Computed values

formula	theory	DOS near E_F (about ±0.2 eV) [states/eV per atom]	spin polarization around the Fermi energy [%]	largest local magnetic moment (spin contribution) [μB]
hexagonal MnPtGa	r2SCAN meta-GGA	0.306	-1.46	4.117